Simulation summary

SrPbAc2O6 [R3] by DFT-r2SCAN -> Pb 6s PDOS per atom integrated over occupied states 0.9, mean energy of the filled lead 6s states measured from the valence band edge -6.32 eV, Pb 6p PDOS per atom integrated over occupied states 0.9, mean energy of the filled lead 6p states measured from the valence band edge -2.78 eV, Ac 6d PDOS per atom integrated over occupied states 1.1, mean energy of the filled actinium 6d states measured from the valence band edge -1.76 eV
orthorhombic FeNi5Pt6 [Immm] by DFT-r2SCAN -> closest Ni–Pt contact distance 2.61 Å, closest Fe–Pt contact distance 2.62 Å